Calculated properties

Within DFT (r2SCAN), interstitial H at the (4,2) single Shockley stacking fault on the (0001) plane of SiC (P6₃mc, no. 186) (6H stacking, Zhdanov indices ordered towards the Si face, total charge +1 e) (remark: not checked against measurements) is found to have a ΔE_seg (most stable site in or adjacent to the polar fault vs. the side where the guest is lower in energy, < 0 if bound) of 0.000 eV.
Within RPBE on r2SCAN geometries, Cr on Ru's site at the I2 stacking fault on (0001) in Ru (P63/mmc) (remark: not checked against measurements; this method finds another magnetic state) is found to have a segregation energy at the site closest to the fault plane (negative = bound) of 0.048 eV.
Within DFT (r2SCAN), Al_Cu at the ESF on the (111) plane in Cu (Fm-3m, no. 225) (remark: not checked against measurements) is found to have a segregation energy at the site closest to the fault plane (negative = bound) of -0.049 eV and a ΔE_seg (most favorable site near the fault, negative = segregation favored) of -0.054 eV.
Substitutional Si on the Al site at the (10-10) IDB* in AlN (P6₃mc, no. 186) (q = +1) was studied in HSE06 on r2SCAN geometries (remark: not checked against measurements), where its segregation energy at the site closest to the fault plane (negative = bound) equals 0.034 eV and its ΔE_seg (most favorable site near the fault, negative = segregation favored) equals -0.096 eV.
Within r2SCAN (VASP), interstitial H atom at a coherent twin interface on the (111) plane of GaAs (F-43m, no. 216) (twinned by rotation, not reflection, net charge +1) (remark: not checked against measurements; uncertain by about 0.005 eV from the potential step across the fault) is found to have a minimum segregation energy over sites in the planar fault, for the side of the polar fault on which the defect has the lower energy, negative if bound to the fault of -0.055 eV.
Within r2SCAN (VASP), Ti on Ge's site at the coherent twin boundary on (111) in Ge (Fd-3m) (charge 0) (remark: not checked against measurements) is found to have a segregation energy at the site closest to the fault plane (negative = bound) of -0.110 eV and a change in fault energy per 1% of sites, estimated for a dilute random solid solution of -3.7 mJ/m².
a single Zn-for-Si substitution in the terminating Co/Si plane of CoSi(100) was studied in r2SCAN+rVV10 on rescaled rev-vdW-DF2 geometries (remark: the same calculation in rev-vdW-DF2 missed its lab check on pure metals; the slab may have a lower magnetic state), where its E_segr from a like site at 4.4 Å depth to this site (negative if exothermic) equals -0.17 eV.
Within PBEsol on r2SCAN geometries, Mn on Mo's site at the top of the slip by 1/2[1-11] on (110) in Mo (Im-3m) (remark: not checked against measurements; this method finds another magnetic state) is found to have a segregation energy at the site closest to the fault plane (negative = bound) of -0.326 eV.